Computed values

formula, space group, method, calculated bandgap [eV]
C7H4BrNO, P21, rVV10, 2.5
SrPb5Te6, C2/m, r²SCANh, 1.8
Ti4Pd3Pt, Fmm2, SOGGA, 0.0
Al7P2As3Bi2, R3m, r²SCAN+rVV10, 0.0